Simulation summary

SnV₃CGe₃ (P3m1), same cell size and shape as SnSi₃CGe₃
functional: HSE
density of states within about 0.2 eV of the Fermi energy: 0.279 states/eV per atom
electron spin polarization in an energy window around EF: 92.23 %
highest spin moment of any atom: 1.823 μ_B

AuPd₂Zn (I4/mmm)
functional: rev-vdW-DF2
density of states within about 0.2 eV of the Fermi energy: 0.289 states/eV per atom
average Fermi velocity: 8.162 10⁵ m/s

ordered Sn₀.₅Ge₀.₅ (P3m1), at 1.5 gigapascals
functional: HSE
average volume per atom: 28.2 Å3/atom

Fr4Au4Se3S (Imm2), at 1.5 GPa
functional: DD-RSH-CAM+SOC
theoretical minimum vertical band gap: 3.388 eV

TaVCrRu (P4mm)
functional: RPA@PBEsol
remark: doubtful: it includes the strain energy of another functional's geometry
enthalpy of formation: -0.28 eV/atom

Hg3Zn4S7 (I-4m2)
functional: GGA-PBEsol
remark: without LO-TO splitting
maximum zone-center phonon frequency (no LO-TO splitting): 311 cm^-1

B2 PtAl (Pm3̄m)
functional: PET-OMAD-S (machine-learned potential)
remark: doubtful: this method may have relaxed the cell to another structure than the given one; without LO-TO splitting
maximum zone-center phonon frequency (no LO-TO splitting): 227 cm^-1

AgIn (I4₁/amd)
functional: GGA-PBEsol
density of states within about 0.2 eV of the Fermi energy: 0.335 states/eV per atom
average Fermi velocity: 11.23 10⁵ m/s
ħω_p (directional average): 8.464 eV
ab-plane unscreened plasma frequency: 8.526 eV
intraband plasma frequency ωp (E ∥ c): 8.340 eV
direction-averaged ρλ: 8.723 10⁻¹⁶ Ω m²

NaLiZrSe₃ (C2/m)
functional: r²SCAN
theoretical band-gap energy: 1.46 eV

Au2Al2SSe3 (C2)
functional: DSH
theoretical minimum vertical band gap: 3.511 eV

Sr2CaBN3 (P4/mmm)
functional: BEEF-vdW
remark: without LO-TO splitting
maximum zone-center phonon frequency (no LO-TO splitting): 1663 cm^-1

CsIrTe2 (P-3m1)
functional: RS-DDH
theoretical band-gap energy: 1.47 eV

Cs₂AuCdI (P4/nmm), at 4 gigapascals
functional: GGA-PBEsol
lowest optical-branch frequency at the BZ center (negative for an imaginary mode): 13.68 cm^-1

In₅Al₂P₄As₃ (R3m), (0001) plane strained biaxially by +2.4%
functional: HSE
remark: without LO-TO splitting
maximum zone-center phonon frequency (no LO-TO splitting): 435 cm^-1

Rb₂PdClF₂Br (Amm2)
functional: TASK
remark: doubtful
average electron effective mass: 1.35 m₀

Sc3BiSe4Te2 (Cm)
functional: MACE-MPA-0 (machine-learned potential)
remark: doubtful: it includes the strain energy of another functional's geometry
enthalpy of formation: -1.22 eV/atom